Co2In2Si3 in R-3m, #166; r2SCAN; volume: 16.2 Å³ per atom
Sn2OS3 in P-3m1, #164; r²SCAN+rVV10; density: 4.82 g/cm³; energy above competing phases: 83 meV/atom; cohesive energy: 3.96 eV/atom
Mn2InC in P63/mmc, double counting: fixed, bands: pbesol, kelvin: 600; PBEsol+DMFT at 600 K with a fixed double counting; magnetic ions' share of the states at the poorer edge of the gap by DMFT, taken as 0 if there is no gap or a wide band sets it: 0.00 %
BaSrGa2Se5 in C2/c; r2SCAN; magnetic moment: 0.00 μB per atom